DFT results

Calculations on diffusion of the pair of substitutional Mg and a vacancy on Al sites along the Σ5 (310)[001] symmetric tilt grain boundary in θ-CuAl2 with RPBE (remark: not checked against measurements) yield a segregation energy relative to the same defect in bulk CuAl2 (negative = favourable) of -0.68 eV.